Calculated properties

Calculations on the (1 0 0) face of FePt₂Ta [I4/mmm, tetragonal] (film 5.7 angstroms in thickness) with PBEsol yield a work function of 4.92 eV. Calculations on the (112̄0) face of As₂CrLa [R3̄m, rhombohedral] (film 4.0 angstroms in thickness) with r2SCAN yield a density of states N(E) averaged over approximately EF ± 0.2 eV of 0.379 states/eV per atom, a spin polarization around the Fermi energy of 99.77 % and a largest single-site spin moment (m_max) of 3.219 μB. With PBEsol, we obtain for a neutral Si vacancy in Zr4SiC2 [P21/m] (28-atom cell) a density of states N(E) averaged over approximately EF ± 0.4 eV of 0.575 states/eV per atom. With r2SCAN, we obtain for neutral Snᵢ in Ag₅PdSn₂ [P3m1, trigonal] (32-atom cell, μi = μi(pure element)) (remark: doubtful: it includes the strain energy of another functional's geometry) a formation energy E_f of 2.88 eV. With r2SCAN, we obtain for neutral V_Ga (4-fold site) in Ga₂InO₆Sc [Cm, monoclinic] (30-atom supercell) a computed E_LUMO − E_HOMO of 1.128 eV. Calculations on a (110)-oriented film of RhRuTiZn (~8 Å thick, outermost Rh replaced by Ir) with optB86b-vdW yield a work function of 4.85 eV. With r2SCAN, we obtain for AgI₄Li₂Na [I4̄2m, tetragonal] a computed lowest direct band-gap energy E_dir of 3.734 eV. With PBEsol, we obtain for Ba₄S₁₂SnTi₃ [I4mm, tetragonal] a heat of formation of -1.52 eV/atom. Calculations on neutral V_Mg in Mg₂Pd₃Sc [P4/mmm, tetragonal] (48-atom supercell) with r2SCAN+D3(BJ) yield a density of states N(E) averaged over approximately EF ± 0.4 eV of 0.398 states/eV per atom. With PBEsol, we obtain for MnAgAl2 [P4/mmm] a density of states N(E) averaged over approximately EF ± 0.4 eV of 0.504 states/eV per atom, a spin polarization around the Fermi energy of -31.87 % and a largest single-site spin moment (m_max) of 1.954 μB. With GW (G0W0 from HSE06), we obtain for AlGaMgO₄ [Imma, orthorhombic] a computed VBM–CBM gap of 6.89 eV. Calculations on Tl_Cd in Ag₂CdS₄Si [Pmn2₁, orthorhombic] (1 of 4 replaced) with PBEsol yield a cell spin magnetic moment of 0.926 μB and a largest single-site spin moment (m_max) of 0.157 μB. With PBEsol, we obtain for Cd_Zr in rock-salt CZr (6.25% Cd doping) a density of states N(E) averaged over approximately EF ± 0.4 eV of 0.248 states/eV per atom. With SevenNet-0 (machine-learned potential), we obtain for a neutral Sn vacancy in MgCu2SnTe4 [P-42m] (32-atom cell, from the pure elements) a formation energy E_f of 2.12 eV. Calculations on the (101̄0) face of Be₃Cd₂Se₃Te₃Zn [P31m, trigonal] (film 12.2 angstroms in thickness) with HSE06 yield a valence band maximum below the vacuum level of 5.95 eV. Calculations on B_N in WC-type NW (12.5% B doping) with HSE06 yield a density of states N(E) averaged over approximately EF ± 0.4 eV of 0.375 states/eV per atom. Calculations on a (11-20) film of TiAuAl (about 11 Å thick, with Sn for the outermost Al) with r2SCAN (remark: doubtful) yield a net spin moment of 0.06 μB per atom. With r2SCAN, we obtain for Ta_Mg in chalcopyrite MgP₂Si (1 of 10 replaced) a cell spin magnetic moment of 1.042 μB and a largest single-site spin moment (m_max) of 0.571 μB. Calculations on AgCaInMgSe₄ [I4̄, tetragonal] with PBEsol yield a cell volume per atom of 28.6 Å³ per atom. With SOGGA, we obtain for Mo_Zr (next to 3 Si and 4 Zn) in SiZnZr₂ [C2, monoclinic] (1 of 14 replaced) a density of states N(E) averaged over approximately EF ± 0.4 eV of 0.633 states/eV per atom. Calculations on the (1 1 0) face of CaLa₅ [P4/mmm, tetragonal] (film 7.7 angstroms in thickness) with PBEsol (remark: doubtful) yield a density of states N(E) averaged over approximately EF ± 0.2 eV of 1.421 states/eV per atom. Calculations on Ru substituting for Ir in TaIrSi [F-43m] (1 in 16) with r2SCAN yield a unit cell dimension a of 5.916 Å, a ⟨dNN⟩ (dopant site, 8-fold coordination) of 2.536 Å and a change in average atomic volume of -0.081 %. With PET-OMat-S (machine-learned potential), we obtain for AgCdGaTe₃ [Cc, monoclinic] a heat of formation of -0.33 eV/atom. Calculations on neutral V_Ga in GaGe₃Ti₂ [Amm2, orthorhombic] (54-atom cell, μi = μi(pure element)) with HSE06 (remark: doubtful: it includes the strain energy of another functional's geometry) yield a formation energy E_f of 1.40 eV.